Simulation summary

Q: What does ωB97M-V//r2SCAN+rVV10 give for MoO2Cl2/GaN(10-10) with Ga–F capping on every top Ga and N–H capping on every top N (associative (non-dissociative) adsorption at 1.01 nm⁻²) (remark: not checked against measurements; at best metastable, as a reacted form is lower in r2SCAN+rVV10)?
A: The adsorption energy (negative if bound) is -1.20 eV.

Q: What does rev-vdW-DF2//r2SCAN+rVV10 give for CF3COOH(ads) on bare monoclinic-phase HfO2(-111) (associative (non-dissociative) adsorption at 0.76 nm⁻²) (remark: not checked against measurements; at best metastable, as a reacted form is lower in r2SCAN+rVV10; a bond of the surface opens)?
A: The adsorption energy (negative if bound) is -1.88 eV.

Q: What does RPBE//rev-vdW-DF2 give for MoCp(CO)2(NO) adsorbed on Mo(110) precovered with 6.8 O per nm² (slab area 1.75 × 10⁻¹⁴ cm² per cell) (remark: the same calculation in rev-vdW-DF2 missed its lab check on clean surfaces; an adsorbed state may be short-lived)?
A: The adsorption energy (negative if bound) is -2.65 eV.

Task: estimate the rev-vdW-DF2 result for CO adsorbed on Al/Rh-terminated RhAl(110) precovered with 4.0 Cl per nm² (1.01 nm² cell) (remark: this method missed its lab check on clean surfaces).
Answer: adsorption energy (negative if bound) -1.73 eV and change in adsorption energy from the clean surface (positive if weaker) 0.15 eV

Q: What does HSE06-D3//r2SCAN+rVV10 give for trisilylamine adsorbed on bare bixbyite In2O3(111) (associative (non-dissociative) adsorption at 0.56 nm⁻²) (remark: not checked against measurements; at best metastable, as a reacted form is lower in r2SCAN+rVV10)?
A: The adsorption energy (negative if bound) is -1.62 eV.

Task: estimate the r2SCAN+rVV10//rev-vdW-DF2 result for Ti(N(CH3)2)2Cl2 adsorbed on Si-terminated C54-TiSi2(111) precovered with 5.1 I per nm² (slab area 1.36 × 10⁻¹⁴ cm² per cell) (remark: the same calculation in rev-vdW-DF2 missed its lab check on clean surfaces).
Answer: adsorption energy (negative if bound) -0.67 eV

Q: What does rev-vdW-DF2//r2SCAN+rVV10 give for HfI4 adsorbed on Si(111), with one H on each top Si atom (coverage 0.87 per nm², intact) (remark: not checked against measurements)?
A: The adsorption energy (negative if bound) is -0.43 eV.

Q: What does HSE06-D3//r2SCAN+rVV10 give for Ta(NtBu)(NEt2)3 adsorbed on Ge(100)-(2×1), with one OH and one H on each dimer, and every OH on the same side of the row (associative (non-dissociative) adsorption at 0.39 nm⁻²) (remark: not checked against measurements; at best metastable, as a reacted form is lower in r2SCAN+rVV10)?
A: The adsorption energy (negative if bound) is -1.15 eV.

Task: estimate the optB88-vdW//rev-vdW-DF2 result for AlH3(N(CH3)3) on the O-covered Ru(0001) surface (9.8 O nm⁻²) (slab area 1.02 × 10⁻¹⁴ cm² per cell) (remark: the same calculation in rev-vdW-DF2 missed its lab check on clean surfaces; it may split as it lands).
Answer: adsorption energy (negative if bound) -3.52 eV and change in adsorption energy from the clean surface (positive if weaker) 0.45 eV

Q: What does optB88-vdW//rev-vdW-DF2 give for SiHCl3(ads) on Si-terminated t-WSi2(112) (F precoverage = 14.5 nm⁻²) (slab area 1.24 × 10⁻¹⁴ cm² per cell) (remark: the same calculation in rev-vdW-DF2 missed its lab check on clean surfaces; the surface itself rearranges; the layer rearranges into a lower form than its reference; the layer has a lower arrangement that the search missed; may include a further rebuilding of the surface)?
A: The adsorption energy (negative if bound) is -0.56 eV and the change in adsorption energy from the clean surface (positive if weaker) is -0.05 eV.

Task: estimate the rev-vdW-DF2 result for HCHO adsorbed on Al/Ru-terminated RuAl(110) (remark: this method missed its lab check).
Answer: adsorption energy (negative if bound) -1.72 eV and formation energy (against CH4(g), H2O(g) and H2(g)) 0.61 eV

Q: What does rev-vdW-DF2//r2SCAN+rVV10 give for OH adsorbed on bare α-Al2O3(1-102) (coverage 0.82 per nm², intact) (remark: not checked against measurements; the gap nearly closes, so it's sensitive to the cell and method)?
A: The adsorption energy (negative if bound) is -1.93 eV.

Q: What does RPBE//rev-vdW-DF2 give for RhCl(PF3)2 on NH/Rh(211) at a precoverage of 7.9 NH/nm² (slab area 1.78 × 10⁻¹⁴ cm² per cell) (remark: the same calculation in rev-vdW-DF2 missed its lab check on clean surfaces; an adsorbed state may be short-lived; it may split as it lands)?
A: The adsorption energy (negative if bound) is -1.16 eV.

Task: estimate the r2SCAN+rVV10 result for Si(OEt)4 adsorbed on hydroxylated β-Ga2O3(010), with 5.8 terminal OH and 5.8 bridging OH per nm² (associative (non-dissociative) adsorption at 0.73 nm⁻²) (remark: not checked against measurements).
Answer: adsorption energy (negative if bound) -1.18 eV

Task: estimate the optB88-vdW//rev-vdW-DF2 result for Al(N(CH3)2)F2/Ni2Al3(10-11) (Al-terminated) (remark: the same calculation in rev-vdW-DF2 missed its lab check).
Answer: adsorption energy (negative if bound) -3.01 eV and formation energy (against Al(s), CH4(g), NH3(g), HF(g) and H2(g)) -4.34 eV

Task: estimate the r2SCAN+rVV10//rev-vdW-DF2 result for AlCl2I adsorbed on Al-terminated D023-ZrAl3(110) (remark: the same calculation in rev-vdW-DF2 missed its lab check).
Answer: adsorption energy (negative if bound) -2.46 eV and formation energy (against Al(s), HCl(g), HI(g) and H2(g)) -5.48 eV

Task: estimate the RPBE//rev-vdW-DF2 result for IrH(CO)4 adsorbed on Ir(111) precovered with 7.4 O per nm² (1.61 nm² cell) (remark: the same calculation in rev-vdW-DF2 missed its lab check on clean surfaces; an adsorbed state may be short-lived).
Answer: adsorption energy (negative if bound) -0.04 eV

Q: What does r2SCAN+rVV10//rev-vdW-DF2 give for Si2H6 adsorbed on Si-terminated MnP-type RhSi(011) (axes b < a < c) precovered with 4.4 PF3 per nm² (1.58 nm² cell) (remark: the same calculation in rev-vdW-DF2 missed its lab check on clean surfaces; an adsorbed state may be short-lived)?
A: The adsorption energy (negative if bound) is -0.35 eV.

Task: estimate the optB88-vdW//rev-vdW-DF2 result for SiH2I2 adsorbed on Si-terminated CoSi2(111) precovered with 6.3 I per nm² (1.12 nm² cell) (remark: the same calculation in rev-vdW-DF2 missed its lab check on clean surfaces; the layer has a lower arrangement that the search missed).
Answer: adsorption energy (negative if bound) -0.61 eV and change in adsorption energy from the clean surface (positive if weaker) 0.02 eV

Q: What does rev-vdW-DF2 give for SiH3CH3 adsorbate on RuSi(110) in the CsCl structure, terminated by both Ru and Si, carrying 13.4 preadsorbed O per nm² (slab area 0.97 × 10⁻¹⁴ cm² per cell) (remark: this method missed its lab check on clean surfaces; the surface itself rearranges; the layer rearranges into a lower form than its reference; it may split as it lands; may include a further rebuilding of the surface)?
A: The adsorption energy (negative if bound) is -0.29 eV.

Q: What does RPBE//rev-vdW-DF2 give for SiH3Cl(ads) on (Ni,Si)-terminated NiSi(111) with PF3(ads) already present at 2.6 nm⁻² (slab area 1.16 × 10⁻¹⁴ cm² per cell) (remark: the same calculation in rev-vdW-DF2 missed its lab check on clean surfaces; an adsorbed state may be short-lived)?
A: The adsorption energy (negative if bound) is 0.46 eV and the change in adsorption energy from the clean surface (positive if weaker) is 0.28 eV.

Task: estimate the HSE06-D3//r2SCAN+rVV10 result for Hf(NEtMe)4 adsorbed on bare Si0.5Ge0.5(100), with buckled dimers (p(2×2)) (associative (non-dissociative) adsorption at 0.41 nm⁻²) (remark: the same calculation in r2SCAN+rVV10 missed its lab check; one random arrangement of the alloy).
Answer: adsorption energy (negative if bound) -3.96 eV

Q: What does r2SCAN+rVV10 give for TDMAT adsorbed on the bare Pd(111) surface (associative (non-dissociative) adsorption at 0.95 nm⁻²) (remark: this method missed its lab check)?
A: The adsorption energy (negative if bound) is -3.19 eV.

Task: estimate the rev-vdW-DF2 result for CHF3 on the unpassivated, Ti-terminated (111) surface of TiN (associative (non-dissociative) adsorption at 1.08 nm⁻²) (remark: the same calculation in r2SCAN+rVV10 missed its lab check).
Answer: adsorption energy (negative if bound) -0.17 eV